Simulation summary

When Cd3 Ga4 Pt1 Sr2 in P-4m2 is calculated with DFT-PBEsol, the electronic density of states near the Fermi level (within about 0.2 eV) is 0.452 states/eV per atom.

When Cr2 La1 Si2 in I4/mmm (-1.6% uniaxial strain along [110]) is calculated with DFT-PBEsol, the electronic density of states near the Fermi level (within about 0.2 eV) is 0.479 states/eV per atom, the maximum spin magnetic moment on a single atom is 2.150 μB, the strain energy Es is 2.340 meV/atom and the uniaxial stress (tension positive) is -2.712 GPa.

When Co1 Ir1 Mg1 Sn1 in F-43m (on the lattice of MgRuIrSn) is calculated with optB88-vdW, the electronic density of states near the Fermi level (within about 0.2 eV) is 0.514 states/eV per atom, the average band velocity magnitude at EF is 4.211 10⁵ m/s, the electron spin polarization in an energy window around EF is 39.63 % and the maximum spin magnetic moment on a single atom is 0.544 μB.

When Al1 Ba3 Si1 Sn2 in Imm2 is calculated with vdW-DF-cx, the electronic density of states near the Fermi level (within about 0.2 eV) is 0.540 states/eV per atom.